[ωB97M-V//ωB97X-D3(BJ)] anion fragmentation (ZnCl(NH2)⁻ → ZnCl + NH2⁻, gas phase) (remark: not checked against measurements): D(0 K) = 3.24 eV
[ωB97M-V//ωB97X-D3(BJ)] gas-phase dissociation AlF3(NHMe2)⁻ (in loosely held pieces) → AlF3⁻ + HNMe2 (remark: not checked against measurements; the ion is at best metastable; a dipole-bound anion wouldn't show in this basis): D(0 K) = 0.32 eV
[ωB97M-V//ωB97X-D3(BJ)] gas-phase dissociation TiCl3(StBu)⁺ → TiCl3 + StBu⁺ (rearranged) (remark: not checked against measurements; the ion is at best metastable): D(0 K) = -0.16 eV
[ωB97M-V//ωB97X-D3(BJ)] gas-phase dissociation GaMeCl2⁺ → GaMeCl + Cl⁺ (remark: not checked against measurements): D(0 K) = 7.05 eV